{"compound": "Mn2Au5", "space_group": "C2/m", "system": "(100) surface, 9.0 Å film", "method": "PET-OMat-S (machine-learned potential)", "surface energy [J m-2]": 1.12}
{"compound": "ordered ZnSnP₁.₅As₀.₅", "space_group": "C2, monoclinic", "system": "S substitutional on P (site 2 of 2), 16.7% S doping, -1% biaxial strain in the (010) plane ({100} in the parent tetragonal cell)", "method": "PBEsol", "unit-cell parameter a [Å]": 12.60, "unit-cell edge length b [Å]": 5.799, "cell length c [Å]": 5.624, "average distance from the dopant site to its 4 nearest neighbors [Å]": 2.501, "relative variation of the volume per atom [%]": 1.181}
{"compound": "ScAg2", "system": "(001) film, about 14 Å thick, with Au for the outermost Ag", "method": "PBE", "DOS within ~0.2 eV of EF [states/eV per atom]": 0.715}
{"compound": "ordered Ta₁.₅Nb₀.₅O₅", "space_group": "Pm, monoclinic", "system": "neutral O-site vacancy (site 2 of 10), 28-atom supercell", "method": "PBEsol", "remark": "doubtful: the moment doesn't fit the electron count, so bands are partly filled on this k-mesh", "total magnetic moment per cell [μ_B]": 0.610, "maximum local spin moment [μ_B]": 0.114}